Task: estimate the r2SCAN result for Sn on Hf's site next to Ti on Hf's site in monoclinic HfO2 [P21/c].
Answer: energy of the lowest-lying structure found with net charge 0 and pair distance 4.54 Å, referenced to the closest pair 0.04 eV

Task: estimate the r2SCAN result for C on N's site next to Mg on Si's site in beta-Si3N4 [P63/m] (remark: C_N–Mg_Si can rearrange into a lower defect).
Answer: energy of the lowest-lying structure found with net charge -3 and pair distance 3.11 Å, referenced to the closest pair -1.23 eV, energy of the lowest-lying structure found with net charge -3 and pair distance 3.3 Å, referenced to the closest pair -1.23 eV, energy of the lowest-lying structure found with net charge -3 and pair distance 3.38 Å, referenced to the closest pair -1.17 eV and energy of the lowest-lying structure found with net charge -3 and pair distance 3.58 Å, referenced to the closest pair -1.16 eV

Q: What does r2SCAN give for C on As's site next to Te on As's site in CuAu-I ordered InGaAs2 [P-4m2] (an ordered alloy)?
A: The energy of the lowest-lying structure found with net charge 0 and pair distance 5.87 Å, referenced to the closest pair is 0.14 eV and the energy of the lowest-lying structure found with net charge 0 and pair distance 5.92 Å, referenced to the closest pair is 0.14 eV.

Q: What does r2SCAN give for the nitrogen-tellurium pair (N<sub>P</sub>–Te<sub>P</sub>) in zinc-blende gallium phosphide?
A: The energy of the lowest-lying structure found with net charge +1 and pair distance 5.45 Å, referenced to the closest pair is 0.04 eV.

Task: estimate the r2SCAN result for Zr on La's site next to a vacancy of O in hexagonal La2O3 [P-3m1].
Answer: energy of the lowest-lying structure found with net charge +3 and pair distance 3.68 Å, referenced to the closest pair 0.64 eV, energy of the lowest-lying structure found with net charge +3 and pair distance 4.59 Å, referenced to the closest pair 0.68 eV, energy of the lowest-lying structure found with net charge +3 and pair distance 4.64 Å, referenced to the closest pair 0.85 eV and energy of the lowest-lying structure found with net charge +3 and pair distance 5.39 Å, referenced to the closest pair 0.55 eV

Task: estimate the r2SCAN result for C on O's site next to Ti on Ga's site in β-Ga2O3 [C2/m].
Answer: energy of the lowest-lying structure found with net charge -1 and pair distance 3.64 Å, referenced to the closest pair 0.11 eV

Q: What does r2SCAN give for the carbon-phosphorus pair (C<sub>Si</sub>–P<sub>Si</sub>) in 3C-silicon carbide?
A: The energy of the lowest-lying structure found with net charge +1 and pair distance 4.36 Å, referenced to the closest pair is -0.01 eV.

Q: What does r2SCAN give for the gallium-vacancy pair (Ga<sub>Ti</sub>–V<sub>O</sub>) in rutile titanium dioxide (remark: sensitive to the host's soft mode)?
A: The energy of the lowest-lying structure found with net charge +1 and pair distance 3.49 Å, referenced to the closest pair is 0.28 eV, the energy of the lowest-lying structure found with net charge +1 and pair distance 3.56 Å, referenced to the closest pair is 0.26 eV, the energy of the lowest-lying structure found with net charge +1 and pair distance 4.08 Å, referenced to the closest pair is 0.37 eV, the energy of the lowest-lying structure found with net charge +1 and pair distance 4.52 Å, referenced to the closest pair is 0.23 eV and the energy of the lowest-lying structure found with net charge +1 and pair distance 4.57 Å, referenced to the closest pair is 0.29 eV.